Calculated properties

crystal  system  method  remark  result
Cu solute at the bcc Mo Σ3 (110) twist boundary  substitutional at Mo site, 4.75 solute atoms/nm²  LAK + Landauer transport  the same calculation in r2SCAN missed its lab check on pure metals' clean boundaries; may not be converged  specific resistance added to the clean boundary's 0.112 fΩ m²; specific resistance 0.903 fΩ m²; mean electron reflection probability 50.1 %; Landauer conductance per area 0.5547 ×10¹⁵ S/m²
F interstitial at the asymmetric 70° (10 -6 -4 1)/(8 -6 -2 -9) grain boundary in hcp Ru  site no. 57 of 79 in order of increasing energy from a machine-learning potential, 0.99 solutes per nm²  r²SCAN + Landauer transport  this method missed its lab check on pure metals' clean boundaries; it moved off that site as it relaxed  specific resistance added to the clean boundary's 0.027 fΩ m²; specific resistance 0.786 fΩ m²; mean electron reflection probability (incident from the (10 -6 -4 1) grain) 52.5 %; mean electron reflection probability (incident from the (8 -6 -2 -9) grain) 58.2 %; Landauer conductance per area 0.7043 ×10¹⁵ S/m²
W in the Σ = 5 (310) symmetric tilt boundary of fcc Rh, tilt axis [001]  substitutional at Rh site, 4.38 solute atoms/nm²  r²SCAN + Landauer transport  this method missed its lab check on pure metals' clean boundaries; may not be converged  specific resistance added to the clean boundary's 0.141 fΩ m²; specific resistance 0.666 fΩ m²; mean electron reflection probability 61.2 %; Landauer conductance per area 0.9187 ×10¹⁵ S/m²
interstitial N at the Σ3 (111)[1-10] STGB in CsCl-structured NiAl  solute coverage of 3.52 nm⁻²  LAK + Landauer transport  the same calculation in r2SCAN missed its lab check on pure metals' clean boundaries; may not be converged  specific resistance added to the clean boundary's 0.168 fΩ m²; specific resistance 0.886 fΩ m²; mean electron reflection probability 48.8 %; Landauer conductance per area 0.5514 ×10¹⁵ S/m²
Mg at the Σ5 (310)[001] symmetric tilt grain boundary in fcc Cu  substituting for Cu, 4.95 solute atoms per nm²  LAK + Landauer transport  the same calculation in r2SCAN missed its lab check on pure metals' clean boundaries; may not be converged  specific resistance added to the clean boundary's -0.001 fΩ m²; specific resistance 0.156 fΩ m²; mean electron reflection probability 15.1 %; Landauer conductance per area 0.9700 ×10¹⁵ S/m²
Cl in place of Si at the (131) twin boundary in C54-phase TiSi2  2.74 solute atoms per square nanometre, a-axis shortest, c-axis longest  LAK + Landauer transport  the same calculation in r2SCAN missed its lab check on pure metals' clean boundaries; may not be converged  specific resistance added to the clean boundary's -0.060 fΩ m²; specific resistance 1.85 fΩ m²; mean electron reflection probability 53.7 %; Landauer conductance per area 0.2908 ×10¹⁵ S/m²
B in the Σ = 5 (310) symmetric tilt boundary of fcc Ir, tilt axis [001]  interstitial solute, 4.28×10¹⁴ atoms/cm²  PBEsol + SOC + Landauer transport  the same calculation in r2SCAN missed its lab check on pure metals' clean boundaries; may not be converged  specific resistance added to the clean boundary's -0.023 fΩ m²; specific resistance 0.803 fΩ m²; mean electron reflection probability 61.0 %; Landauer conductance per area 0.7602 ×10¹⁵ S/m²
interstitial C at the Σ75 (3 -4 0)/(2 -11 10) 52.2° asymmetric grain boundary in CsCl-type RuAl  site no. 1 of 125 in order of increasing energy from a machine-learning potential, 0.75 solutes per nm²  PBEsol + Landauer transport  the same calculation in r2SCAN missed its lab check on pure metals' clean boundaries  specific resistance added to the clean boundary's 0.168 fΩ m²; specific resistance 1.45 fΩ m²; mean electron reflection probability (incident from the (3 -4 0) grain) 66.3 %; mean electron reflection probability (incident from the (2 -11 10) grain) 66.4 %; Landauer conductance per area 0.4587 ×10¹⁵ S/m²